Calculated properties

At the r²SCAN level, SnFeNb in P-62m, hexagonal shows an energy of formation of 0.05 eV/atom.
According to r²SCAN, the (310) surface of MoB in Pnma has a surface energy of 2.87 J/m2.
According to HSE, ordered BSe0.5S0.5 in R3m, rhombohedral has a theoretical band gap of 3.49 eV.
At the r²SCAN level, Hf5Th3Sr2N10 in C2/m, monoclinic shows a bulk modulus of 197 GPa.
According to r2SCAN+rVV10, ordered Rb2Te0.5Se0.5 in P21/m, monoclinic has a volume of 41.2 Å³/atom.
According to r²SCAN, V3N2(11-23) surface in R-3c, rhombohedral has a work function of 4.29 eV.
According to r²SCAN, ZnPt2Li(110) surface in Fm-3m, cubic has a work function of 4.45 eV.
At the r²SCAN level, CoGeTe in Pbca, orthorhombic shows a volume of 17.7 Å³/atom.
At the HSE level, Be2ZnCs2Te4 in Ibam, orthorhombic shows a theoretical least direct gap of 2.80 eV.
According to r²SCAN, ordered Hg0.25Zn0.75SiAs2 in P2221, orthorhombic has an energy of formation of -0.21 eV/atom.
According to r²SCAN, Cu3Si2AsSe4(010) surface in Cm, monoclinic has a surface energy of 0.33 J/m2.
According to GGA-PBEsol, Au3Lu3Sb4 in I-43d, cubic has a density of 11.66 g/cm³.